{"formula": "Sc₂ZnO₄ spinel", "xc": "AFQMC on cohesion (against r2SCAN)", "change in cohesive energy on going from DFT to auxiliary-field QMC [eV/atom]": -0.04}